Simulation summary

Ge vacancy near the interface in a HfO2/SiO2/Si0.5Ge0.5(001) stack, Si0.5Ge0.5 strained to Si, interface 1 (SiO2 on the upper (001) face of Si0.5Ge0.5), 1.7 Å into Si0.5Ge0.5, bonded to 4 Si / DFT-HSE06 (remark: one site in one model; includes a wider rearrangement of the stack; this method missed its lab check) / defect level above the Si0.5Ge0.5 VBM for a change of charge from 0 to -1 with atoms frozen in the initial-state geometry: 0.43 eV / reorganization energy in the final charge state, q = 0 → -1: 0.19 eV / defect level above the Si0.5Ge0.5 VBM for a change of charge from -1 to 0 with atoms frozen in the initial-state geometry: 0.04 eV / reorganization energy in the final charge state, q = -1 → 0: 0.20 eV / mass-weighted structural difference between the equilibrium geometries in charge states 0 and -1: 2.6 amu^½ Å